First-principles data

With HSE06, we obtain for the (001) surface of KBaFeO3 in Cmce (ending in O over Ba, from the bulk band edges) an ionization potential of 5.06 eV.
Calculations on C_Mg in magnesium oxide with r²SCAN with HSE06 band edges (remark: further charges may be stable) yield a transition level above valence band (+2/+1) of 2.85 eV, a transition level below conduction band (+2/+1) of 3.69 eV, a transition level above valence band (+1/0) of 3.92 eV, a transition level below conduction band (+1/0) of 2.62 eV, a transition level above valence band (0/-2) of 4.76 eV and a transition level below conduction band (0/-2) of 1.78 eV.